First-principles data

1. Ba2AuO3 (C2/m): r2SCAN+rVV10 theoretical least direct gap 2.10 eV
2. Fe2W2MoO12 (P21/c): r2SCAN+U theoretical least direct gap 2.98 eV
3. SiB6CP6 (R3m): r2SCAN+rVV10 theoretical least direct gap 2.60 eV
4. CsCuWTe4 (I-4): r2SCAN+rVV10 theoretical least direct gap 1.15 eV
5. Cu3VTe3Se (R3m): DFT-HSE06 theoretical least direct gap 1.47 eV, theoretical band gap with spin-orbit coupling 1.04 eV
6. MgCd4O5 (R-3m): DFT-HSE06 theoretical least direct gap 1.52 eV, theoretical band gap with spin-orbit coupling 1.52 eV
7. ordered CdSnAs1.5P0.5 (C2): DFT-HSE06 theoretical least direct gap 0.51 eV, theoretical band gap with spin-orbit coupling 0.44 eV
8. Ba4SrH4(CN2)3 (P4/mbm): HSEsol theoretical least direct gap 3.08 eV, theoretical band gap with spin-orbit coupling 3.08 eV, density 4.24 g/cm³, energy above competing phases 24 meV/atom
9. Th2TiN4 (Cmce): DFT-HSE06 theoretical least direct gap 1.19 eV, theoretical band gap with spin-orbit coupling 1.10 eV
10. Zn2Be3Ge2Si3N10 (Pmc21): DFT-HSE06 theoretical least direct gap 4.53 eV
11. KBe6IBr12 (R-3): DFT-HSE06 theoretical least direct gap 4.09 eV
12. BiAl(BO3)2 (P-31c): DFT-HSE06 theoretical least direct gap 5.63 eV, theoretical band gap with spin-orbit coupling 4.42 eV